Computed values

We ran DFT (PBEsol) on Ga₂Mn₂Si(0001) (space group P-3m1) (5.0-Å-thick slab) (remark: doubtful) and found that its density of states within about 0.2 eV of the Fermi level is 0.906 states/eV per atom and its spin polarisation near the Fermi level is -50.91 %.